* CaPtCN (P4/nmm): DFT (LDA) DOS near E_F (about ±0.2 eV) 0.213 states/eV per atom
* CuY₃Mg₃Si₂ (P6̄2m): HSEsol DOS near E_F (about ±0.2 eV) 0.195 states/eV per atom
* NiCuAg3 (Cm), at 16 GPa: DFT (PBEsol) DOS near E_F (about ±0.2 eV) 0.392 states/eV per atom
* GaSr₂O₄ (I4/mmm), in the Sr₂AlO₄ lattice: rMS-RPBEl (remark: doubtful: the average over energy may be far from the value at the Fermi level itself, and can even change the other way) DOS near E_F (about ±0.2 eV) 1.396 states/eV per atom
* AgCu (P6/mmm), in the CuIn lattice: hybrid DFT (HSE06) DOS near E_F (about ±0.2 eV) 0.274 states/eV per atom
* SrZn2Al2 (P4/mmm): DFT (PBEsol) DOS near E_F (about ±0.2 eV) 0.316 states/eV per atom, G_Hill 46.27 GPa, Hill-averaged Young's modulus 111.4 GPa, elastic stiffness constant C11 123.9 GPa, elastic stiffness constant C12 13.61 GPa, elastic stiffness constant C13 45.37 GPa
* InWTi₂ (P4/mmm), uniaxially strained by +1% along [110]: TM DOS near E_F (about ±0.2 eV) 0.610 states/eV per atom, average v_F 3.536 10⁵ m/s, E_strained − E_unstrained 0.953 meV/atom, σ (uniaxial, tension positive) 2.142 GPa
* NiRu₃Hf₂ (R3̄m): DFT (PBEsol) DOS near E_F (about ±0.2 eV) 1.119 states/eV per atom, G_Hill 73.42 GPa, Hill-averaged Young's modulus 199.5 GPa, elastic stiffness constant C11 333.8 GPa, elastic stiffness constant C12 221.6 GPa, elastic stiffness constant C13 161.5 GPa
* In4GaAsSb4 (R3m), at 3 GPa: v2-sregTM DOS near E_F (about ±0.2 eV) 0.032 states/eV per atom
* Cu₂NiSc₃ (Cmmm), at a pressure of 4 GPa: DFT (r2SCAN) DOS near E_F (about ±0.2 eV) 0.626 states/eV per atom
* Ni₃V₂ (I4/mmm): DFT (r2SCAN) DOS near E_F (about ±0.2 eV) 0.959 states/eV per atom
* B2 RuTi (Pm3̄m): AM05+SOC DOS near E_F (about ±0.2 eV) 0.253 states/eV per atom
* Pd₅Ru (P6̄2m), uniaxially strained by -1.5% along [112̄0]: DFT (LDA) (remark: doubtful: the average over energy may be far from the value at the Fermi level itself, and can even change the other way) DOS near E_F (about ±0.2 eV) 1.916 states/eV per atom
* AlAuCa (P4/nmm): DFT (r2SCAN) DOS near E_F (about ±0.2 eV) 0.474 states/eV per atom, polarization-averaged intraband plasma energy 5.409 eV, in-plane Drude plasma frequency 6.354 eV, unscreened plasma frequency along c 2.648 eV, directionally averaged resistivity–mean free path product 12.72 10⁻¹⁶ Ω m², (ρλ)_ab 9.436 10⁻¹⁶ Ω m²
* Co₂MnY₂ (Immm): PBEsol+SOC DOS near E_F (about ±0.2 eV) 1.123 states/eV per atom, highest spin magnetic moment among all atomic sites 2.434 Bohr magnetons, max. abs. orbital moment on a single atom 0.013 Bohr magnetons
* SnInAu₆ (Fm3̄m): hybrid DFT (HSE06) DOS near E_F (about ±0.2 eV) 0.241 states/eV per atom
* Au₅Si (P6̄2m): MN12-SX DOS near E_F (about ±0.2 eV) 0.277 states/eV per atom
* W₅NbTa₂ (P4̄m2): DFT (r2SCAN) DOS near E_F (about ±0.2 eV) 0.482 states/eV per atom
* MoSiC₂ (Pmn2₁): DFT (r2SCAN) DOS near E_F (about ±0.2 eV) 0.604 states/eV per atom
* AlHfC₂ (P4/mmm), uniaxially strained by +1.2% along [001]: HISS DOS near E_F (about ±0.2 eV) 0.495 states/eV per atom, average v_F 4.906 10⁵ m/s, E_strained − E_unstrained 1.887 meV/atom, σ (uniaxial, tension positive) 3.954 GPa
* Nb2Ru2CN (Pm), on the lattice of Mo2Ru2CN: vdW-DF-cx DOS near E_F (about ±0.2 eV) 0.685 states/eV per atom
* LaHfCu2 (P4/mmm): HISS DOS near E_F (about ±0.2 eV) 0.762 states/eV per atom, average v_F 4.605 10⁵ m/s
* C15 Co₂Nb, (001) in-plane biaxial strain of +2%: DFT (PBEsol) DOS near E_F (about ±0.2 eV) 1.620 states/eV per atom, E_strained − E_unstrained 12.25 meV/atom, avg. in-plane stress (+ = tension) 7.631 GPa
* Al₂B (P3̄m1): OFR2 DOS near E_F (about ±0.2 eV) 0.271 states/eV per atom